Si(111) surface terminated by one H per top-layer Si, after replacement of 7.8 per nm² of the H by F, one impact of a neutral 50 eV Ar atom, incident along the normal, aimed at a point 0.1 Å from the highest Si atom, on a line that passes 0.10 Å from F 1.6 Å above the top and 0.10 Å from Si at the top, slab at 0 K, at the moment of the greatest force on the projectile; RPBE on r²SCAN geometries (remark: not checked against measurements; one trajectory, not a mean); PE vs. resting slab + distant projectile 23.55 eV
F diffusion along the coincidence interface of Cu(111) with Si-terminated 3C-SiC(111), matched at 13:9 surface cells, rotated by 13.9°, SiC strained by -1.4% and -1.4%; DFT (PBEsol) (remark: the same calculation in r2SCAN missed its lab check; an idealized interface); energy of substitutional F relative to the lowest-energy F configuration there 0.00 eV; energy of the F_Cu–v_Cu pair above the most favourable F configuration there 0.53 eV; relative energy of interstitial F, referenced to the most stable F state there 1.06 eV
CdSe:In (wurtzite, P6₃mc) with In replacing 1.39% of the Cd atoms (2.4×10²⁰ cm⁻³), periodic array of neutral dopants, at the undoped r2SCAN+rVV10 lattice, no spin-orbit coupling; r2SCAN meta-GGA (remark: not checked against measurements); calculated undoped host band gap 1.120 eV
decomposition of AlH(CH$_3$)$_2$* to AlH(CH$_3$)* + CH$_3$* on CH$_2$CHCH$_2$-covered Al/Ir-terminated IrAl(110) at 2.9 CH$_2$CHCH$_2$/nm², 1.02 nm² cell; optB88-vdW//rev-vdW-DF2 (remark: this method puts whole depositions too far uphill; a bond is so stretched that an adsorbate may be little more than its pieces); energy of reaction with all species adsorbed separately -0.06 eV
rock-salt ZrN (Fm-3m, #225), Zr-vacancy-assisted migration of Zr-site Ge, path: the lowest for long-range travel; DFT (PBEsol) (remark: a rival form or path lies close; not checked against measurements); activation energy for migration under hydrostatic strain, volume change -1.5% 3.462 eV; activation energy for migration under hydrostatic strain, volume change +1.5% 3.102 eV; lowest migration barrier over all orientations under -2% biaxial strain in the (001) plane 3.571 eV; lowest migration barrier over all orientations under +2% biaxial strain in the (001) plane 2.812 eV; minimum hopping barrier among orientations at ε = -1% under uniaxial stress σ ∥ [100] 3.319 eV; minimum hopping barrier among orientations at ε = +1% under uniaxial stress σ ∥ [100] 3.179 eV
c-In$_2$O$_3$, Tc incorporated on the In sublattice, on the In site with 6 O neighbours at a mean 2.19 Å, net spin 1 μB at charge +3 and 2 μB at charge +2; DD-r²SCAN (remark: such values missed their lab check); emission FWHM at 0 K for electron capture in charge state +3 0.52 eV
α-cristobalite SiO2(101) with 4.9 single silanols per nm², band of the O-H stretch of weakly hydrogen-bonded OH bonded to Si (one mode per cell) at the reacting site after the step O-H* + SiH2I2 → O-SiH2I* + HI, 1.6 nm² cell; DFT (PBEsol) (remark: the product may have lower forms); average interatomic distance in the bonds that stretch 0.982 Å
SiO$_2$/Si(110), Si atom (bonded to 2 O at 1.61 to 1.63 Å and 2 Si at 2.31 to 2.34 Å; bonded to the added O; 0.6 Å into the Si from the interface) at interstitial O (charge 0; 2.0 Å into the Si from the interface) in a stack; r²SCAN ΔSCF on HSE06 geometries (remark: atoms' shifts narrowly missed their lab check; one small model of the interface; the frozen core made Si's shifts 12% too large in test molecules); Si 2p core-level shift relative to the same atom in the defect-free structure 0.63 eV
zircon-type ZrSiO$_4$, H-La pair (H$_{i}$–La$_{Zr}$), charge 0, C1 symmetry, local vibrational mode: the 2nd highest of 4, a bend or wag of H across its bond to O; r2SCAN meta-GGA; harmonic wavenumber shift Δν for ¹⁸O-for-¹⁶O substitution at one oxygen atom 0.99 Å from the defect's hydrogen -3.3 1/cm
HI_ads → H_ads + I_ads on CoSi$_2$(110), Co/Si-terminated; optB88-vdW//rev-vdW-DF2 (remark: not checked against measurements); energy of reaction with all species adsorbed separately -1.17 eV
the aqueous cleavage of the Si-O bond of Si(CH3)2(OH)-OSi(OH)3 (a cluster model of a low-k organosilicate) by water (helped by NH3), 3 further explicit waters, etchant at 1 mol/L, associative path; r²SCAN-D4/SMD//B3LYP-D4 (remark: this method missed its lab check; in ωB97M-V/SMD it lies below a neighboring minimum, so is no barrier from that side); ΔG at 25 °C from the separated reactants to the first transition state (Si–O bond formation with hydrogen transfer) 52.9 kJ mol⁻¹
P-for-Ru substitution at the coincidence-site-lattice interface of RuAl(110) with O-terminated α-quartz SiO$_2$(0001), one solute atom per 1.26 nm², matched at 10:6 surface cells, rotated by 0°, SiO2 strained by 1.1% and -1%; RPBE (remark: the same calculation in r2SCAN missed its lab check; an idealized interface, with no sites tried inside the SiO2; the partner has distorted; the host has moments that may be an artifact; the interface was relaxed in a higher electronic state; the conductor would break within itself first; the fracture surfaces are metastable; the bare oxygen-rich face may have a lower form); Rice-Wang embrittlement energy per solute atom, signed negative for embrittlers and positive for cohesion enhancers, solute ending up on the RuAl fracture surface 0.14 eV